First-principles data

We ran G0W0@ωB97X-D3(BJ)//ωB97X-D3(BJ) on gaseous InCl2(iPr-amd) (name: dichloro(N,N'-diisopropylacetamidinato)indium) (remark: not checked against measurements) and found that its binding energy of occupied level 14, counted from the highest, with levels of like energy grouped is 15.7 eV, its binding energy of occupied level 15, counted from the highest, with levels of like energy grouped is 15.9 eV, its binding energy of occupied level 16, counted from the highest, with levels of like energy grouped is 16.8 eV, its binding energy of occupied level 17, counted from the highest, with levels of like energy grouped is 17.3 eV, its binding energy of occupied level 18, counted from the highest, with levels of like energy grouped is 18.0 eV and its binding energy of occupied level 19, counted from the highest, with levels of like energy grouped is 19.3 eV.
We ran G0W0@ωB97X-D3(BJ)//ωB97X-D3(BJ) on gaseous GaMe2(OiPr) (name: isopropoxodimethylgallium) (remark: not checked against measurements) and found that its binding energy of occupied level 14, counted from the highest, with levels of like energy grouped is 22.1 eV, its binding energy of occupied level 15, counted from the highest, with levels of like energy grouped is 22.2 eV, its binding energy of occupied level 16, counted from the highest, with levels of like energy grouped is 24.0 eV, its binding energy of occupied level 17, counted from the highest, with levels of like energy grouped is 25.6 eV, its binding energy of occupied level 18, counted from the highest, with levels of like energy grouped is 25.7 eV and its binding energy of occupied level 19, counted from the highest, with levels of like energy grouped is 29.8 eV.
We ran G0W0@ωB97X-D3(BJ)//ωB97X-D3(BJ) on gaseous ZnCl2(NHMe2) (name: dichloro(dimethylamine)zinc) (remark: not checked against measurements) and found that its binding energy of occupied level 14, counted from the highest, with levels of like energy grouped is 18.5 eV, its binding energy of occupied level 15, counted from the highest, with levels of like energy grouped is 22.5 eV, its binding energy of occupied level 16, counted from the highest, with levels of like energy grouped is 23.6 eV, its binding energy of occupied level 17, counted from the highest, with levels of like energy grouped is 23.8 eV, its binding energy of occupied level 18, counted from the highest, with levels of like energy grouped is 24.3 eV and its binding energy of occupied level 19, counted from the highest, with levels of like energy grouped is 30.0 eV.
When gaseous Te(OEt)2 (name: diethoxotellurium) is calculated with G0W0@ωB97X-D3(BJ)//ωB97X-D3(BJ) (remark: not checked against measurements), the binding energy of occupied level 14, counted from the highest, with levels of like energy grouped is 21.0 eV, the binding energy of occupied level 15, counted from the highest, with levels of like energy grouped is 24.0 eV and the binding energy of occupied level 16, counted from the highest, with levels of like energy grouped is 30.6 eV.
When gaseous GaCp3 (name: tris(cyclopentadienyl)gallium) is calculated with G0W0@ωB97X-D3(BJ)//ωB97X-D3(BJ) (remark: not checked against measurements), the binding energy of occupied level 14, counted from the highest, with levels of like energy grouped is 22.2 eV, the binding energy of occupied level 15, counted from the highest, with levels of like energy grouped is 25.8 eV and the binding energy of occupied level 16, counted from the highest, with levels of like energy grouped is 26.5 eV.
We ran G0W0@ωB97X-D3(BJ)//ωB97X-D3(BJ) on gaseous InMe3(thf) (name: trimethyl(tetrahydrofuran)indium) (remark: not checked against measurements) and found that its binding energy of occupied level 14, counted from the highest, with levels of like energy grouped is 17.7 eV, its binding energy of occupied level 15, counted from the highest, with levels of like energy grouped is 20.2 eV, its binding energy of occupied level 16, counted from the highest, with levels of like energy grouped is 20.5 eV, its binding energy of occupied level 17, counted from the highest, with levels of like energy grouped is 20.7 eV, its binding energy of occupied level 18, counted from the highest, with levels of like energy grouped is 21.2 eV and its binding energy of occupied level 19, counted from the highest, with levels of like energy grouped is 22.8 eV.
We ran G0W0@ωB97X-D3(BJ)//ωB97X-D3(BJ) on gaseous GaMe3(SMe2) (name: (dimethyl sulfide)trimethylgallium) (remark: not checked against measurements) and found that its binding energy of occupied level 14, counted from the highest, with levels of like energy grouped is 24.3 eV and its binding energy of occupied level 15, counted from the highest, with levels of like energy grouped is 25.9 eV.
We ran G0W0@ωB97X-D3(BJ)//ωB97X-D3(BJ) on gaseous Mg(OH)(dmap) (name: (1-dimethylamino-2-propoxo)(hydroxo)magnesium) (remark: not checked against measurements) and found that its binding energy of occupied level 14, counted from the highest, with levels of like energy grouped is 16.3 eV, its binding energy of occupied level 15, counted from the highest, with levels of like energy grouped is 16.9 eV, its binding energy of occupied level 16, counted from the highest, with levels of like energy grouped is 17.2 eV, its binding energy of occupied level 17, counted from the highest, with levels of like energy grouped is 18.8 eV, its binding energy of occupied level 18, counted from the highest, with levels of like energy grouped is 20.6 eV and its binding energy of occupied level 19, counted from the highest, with levels of like energy grouped is 22.8 eV.
We ran G0W0@ωB97X-D3(BJ)//ωB97X-D3(BJ) on gaseous Zn(Me-amd)2 (name: bis(N,N'-dimethylacetamidinato)zinc) (remark: not checked against measurements) and found that its binding energy of occupied level 14, counted from the highest, with levels of like energy grouped is 15.1 eV, its binding energy of occupied level 15, counted from the highest, with levels of like energy grouped is 15.5 eV, its binding energy of occupied level 16, counted from the highest, with levels of like energy grouped is 15.8 eV, its binding energy of occupied level 17, counted from the highest, with levels of like energy grouped is 16.2 eV, its binding energy of occupied level 18, counted from the highest, with levels of like energy grouped is 16.9 eV and its binding energy of occupied level 19, counted from the highest, with levels of like energy grouped is 17.0 eV.
We ran G0W0@ωB97X-D3(BJ)//ωB97X-D3(BJ) on gaseous AlCl3(NMe3) (name: trichloro(trimethylamine)aluminium) (remark: not checked against measurements) and found that its binding energy of occupied level 14, counted from the highest, with levels of like energy grouped is 24.3 eV, its binding energy of occupied level 15, counted from the highest, with levels of like energy grouped is 24.3 eV, its binding energy of occupied level 16, counted from the highest, with levels of like energy grouped is 24.6 eV and its binding energy of occupied level 17, counted from the highest, with levels of like energy grouped is 30.4 eV.
When gaseous TeCl(NEtMe) (name: chloro(ethylmethylamido)tellurium) is calculated with G0W0@ωB97X-D3(BJ)//ωB97X-D3(BJ) (remark: not checked against measurements), the binding energy of occupied level 14, counted from the highest, with levels of like energy grouped is 20.6 eV, the binding energy of occupied level 15, counted from the highest, with levels of like energy grouped is 22.2 eV, the binding energy of occupied level 16, counted from the highest, with levels of like energy grouped is 24.2 eV, the binding energy of occupied level 17, counted from the highest, with levels of like energy grouped is 24.5 eV and the binding energy of occupied level 18, counted from the highest, with levels of like energy grouped is 28.2 eV.
When gaseous Ga(tBu)3 (name: tris(tert-butyl)gallium) is calculated with G0W0@ωB97X-D3(BJ)//ωB97X-D3(BJ) (remark: not checked against measurements), the binding energy of occupied level 14, counted from the highest, with levels of like energy grouped is 22.0 eV, the binding energy of occupied level 15, counted from the highest, with levels of like energy grouped is 24.6 eV, the binding energy of occupied level 16, counted from the highest, with levels of like energy grouped is 25.0 eV, the binding energy of occupied level 17, counted from the highest, with levels of like energy grouped is 25.0 eV and the binding energy of occupied level 18, counted from the highest, with levels of like energy grouped is 25.2 eV.
We ran G0W0@ωB97X-D3(BJ)//ωB97X-D3(BJ) on gaseous In(C5Me5) (name: (pentamethylcyclopentadienyl)indium) (remark: not checked against measurements) and found that its binding energy of occupied level 14, counted from the highest, with levels of like energy grouped is 22.3 eV, its binding energy of occupied level 15, counted from the highest, with levels of like energy grouped is 22.9 eV, its binding energy of occupied level 16, counted from the highest, with levels of like energy grouped is 23.0 eV, its binding energy of occupied level 17, counted from the highest, with levels of like energy grouped is 23.1 eV, its binding energy of occupied level 18, counted from the highest, with levels of like energy grouped is 23.1 eV and its binding energy of occupied level 19, counted from the highest, with levels of like energy grouped is 24.1 eV.
We ran G0W0@ωB97X-D3(BJ)//ωB97X-D3(BJ) on gaseous ZnH(NEt2) (name: (diethylamido)hydridozinc) (remark: not checked against measurements) and found that its binding energy of occupied level 14, counted from the highest, with levels of like energy grouped is 16.9 eV, its binding energy of occupied level 15, counted from the highest, with levels of like energy grouped is 19.4 eV, its binding energy of occupied level 16, counted from the highest, with levels of like energy grouped is 20.2 eV, its binding energy of occupied level 17, counted from the highest, with levels of like energy grouped is 22.9 eV, its binding energy of occupied level 18, counted from the highest, with levels of like energy grouped is 24.5 eV and its binding energy of occupied level 19, counted from the highest, with levels of like energy grouped is 27.1 eV.